DFT results

[B3LYP-D4/C-PCM] the second transition state in the aqueous cleavage of the Si-N bond of SiF3-N(SiH3)2 (a cluster model of silicon nitride) by H2O2 (keeping its O-O bond), 3 further explicit waters, etchant at 1 mol/L, associative path; at this point: H transfer: Si–N_LG distance (LG: leaving group) = 1.720 Å, magnitude of the imaginary vibrational frequency = 64 cm^-1
[B3LYP-D4/C-PCM] Si(OH)2F-NHSiH3 cluster (model of silicon nitride) at the second transition state of aqueous Si-N cleavage by HF with H3PO4, 3 further explicit waters, etchant at 1 mol/L, its parts already together, associative path; at this point: Si-F forms and H transfer: Si–N_LG distance (LG: leaving group) = 1.880 Å, magnitude of the imaginary vibrational frequency = 118 cm^-1, length of the forming Si–F bond = 2.431 Å, angle between the forming bond and the leaving-group bond = 180 degrees
[B3LYP-D4/C-PCM] TS2 of aqueous H3PO4/H3O⁺ etching of the Si-N bond in Si(NH2)(OH)2-NH2, a silicon nitride cluster, 3 further explicit waters, etchant at 1 mol/L, its parts already together, associative path; at this point: Si-N breaks and H transfer: Si–N_LG distance (LG: leaving group) = 2.896 Å, magnitude of the imaginary vibrational frequency = 149 cm^-1
[ωB97X-D3(BJ)] the reactant complex of the gas-phase reaction Si(CH3)2(N(CH3)2)2 + Si(OH)3(Si(OH)3) → Si(CH3)2(N(CH3)2)(Si(OH)3) + Si(OH)3(N(CH3)2), singlet; second reactant: a molecular model of an oxygen vacancy, which is an Si-Si bond; surface modeled: silica: silicon–nitrogen distance for the bond that the reaction forms = 3.96 Å, Si–N Mayer BO (bond made in the reaction) = 0.00
[B3LYP-D4/C-PCM] transition state 2 of the Si(OH)F2-NHSiH3 + H2F3⁻ reaction in water (Si-N cleavage, silicon nitride cluster model), 3 further explicit waters, etchant at 1 mol/L, associative path; at this point: 2 H transfers: Si–N_LG distance (LG: leaving group) = 1.802 Å, magnitude of the imaginary vibrational frequency = 947 cm^-1
[B3LYP-D4/C-PCM] the fifth transition state in the aqueous cleavage of the Si-N bond of SiF2-NH in the ring SiF2NH(SiH2NH)2 (a cluster model of silicon nitride) by water (helped by H3PO4), 3 further explicit waters, etchant at 1 mol/L, associative path; at this point: Si-O breaks and 3 H transfers: Si–N_LG distance (LG: leaving group) = 1.882 Å, magnitude of the imaginary vibrational frequency = 51 cm^-1
[B3LYP-D4/C-PCM] the second intermediate in the aqueous cleavage of the Si-N bond of Si(SiH3)2(NH2)-NHSiH3 (a cluster model of silicon-rich nitride) by water (helped by H3PO4), 3 further explicit waters, etchant at 1 mol/L, associative path; at this point: adduct: Si–N_LG distance (LG: leaving group) = 2.095 Å, Si-O bond length (entering group) = 1.678 Å, angle between the newly formed bond and the leaving-group bond = 86 degrees
[B3LYP-D4/C-PCM] second intermediate in the aqueous cleavage of the Si-N bond of Si(OPO(OH)2)(OH)2-NHSiH3 (a cluster model of nitride in phosphoric acid) by two HF, 3 further explicit waters, etchant at 1 mol/L, its parts already together, associative path; at this point: adduct: Si–N_LG distance (LG: leaving group) = 1.953 Å, Si-F bond length (entering group) = 1.711 Å, angle between the newly formed bond and the leaving-group bond = 178 degrees
[B3LYP-D4/C-PCM] first intermediate, Si-N hydrolysis of Si(NH2)3-NH2 (silicon nitride cluster) by H₂O, aq., 4 further explicit waters, in pure water, associative path; at this point: adduct: Si–N_LG distance (LG: leaving group) = 1.755 Å, Si-O bond length (entering group) = 1.748 Å, angle between the newly formed bond and the leaving-group bond = 91 degrees
[B3LYP-D4/C-PCM] intermediate IM1 of aqueous-phase Si–N cleavage by HF in the Si3N4 model cluster Si(NH2)2(OH)-NHSiH3, 2 further explicit waters, etchant at 1 mol/L, associative path; at this point: adduct: Si–N_LG distance (LG: leaving group) = 1.735 Å
[B3LYP-D4/C-PCM] first transition state in the aqueous cleavage of the Si-N bond of Si(NH2)(OH)2-N(SiH3)2 (a cluster model of silicon nitride) by F⁻ with NH4⁺, 3 further explicit waters, etchant at 1 mol/L, its parts already together, associative path; at this point: Si-F forms and H transfer: Si–N_LG distance (LG: leaving group) = 1.739 Å, magnitude of the imaginary vibrational frequency = 193 cm^-1, length of the forming Si–F bond = 2.260 Å, angle between the forming bond and the leaving-group bond = 87 degrees
[B3LYP-D4/C-PCM] the third transition state in the aqueous cleavage of the Si-N bond of SiF3-N(SiH3)2 (a cluster model of silicon nitride) by F⁻, 6 further explicit waters, etchant at 1 mol/L, associative path; at this point: 2 H transfers: Si–N_LG distance (LG: leaving group) = 1.946 Å, magnitude of the imaginary vibrational frequency = 967 cm^-1
[B3LYP-D4/C-PCM] first transition state in the aqueous cleavage of the Si-N bond of Si(OPO(OH)2)(OH)2-NHSiH3 (a cluster model of nitride in phosphoric acid) by H2PO4⁻, 3 further explicit waters, etchant at 1 mol/L, associative path; at this point: Si-O forms: Si–N_LG distance (LG: leaving group) = 1.843 Å, magnitude of the imaginary vibrational frequency = 92 cm^-1, length of the forming Si–O bond = 2.527 Å, angle between the forming bond and the leaving-group bond = 173 degrees
[B3LYP-D4/C-PCM] the third transition state in the aqueous cleavage of the Si-N bond of SiF3-N(CH3)SiH3 (a cluster model of SiCN) by water (helped by H3PO4), 3 further explicit waters, etchant at 1 mol/L, associative path; at this point: Si-O forms: Si–N_LG distance (LG: leaving group) = 1.939 Å, magnitude of the imaginary vibrational frequency = 91 cm^-1, length of the forming Si–O bond = 2.782 Å, angle between the forming bond and the leaving-group bond = 91 degrees
[B3LYP-D4/C-PCM] the second transition state in the aqueous cleavage of the Si-N bond of SiH3-NHSiH3 (a cluster model of hydrogen-rich nitride or polysilazane) by H3PO4, 3 further explicit waters, etchant at 1 mol/L, associative path; at this point: Si-N breaks: Si–N_LG distance (LG: leaving group) = 3.006 Å, magnitude of the imaginary vibrational frequency = 89 cm^-1
[B3LYP-D4/C-PCM] 2nd TS for Si-N cleavage with HF2⁻(aq) as the etching species and the SiF3-NHBH2 cluster standing in for SiBN, 3 further explicit waters, etchant at 1 mol/L, associative path; at this point: H transfer: Si–N_LG distance (LG: leaving group) = 1.880 Å, magnitude of the imaginary vibrational frequency = 590 cm^-1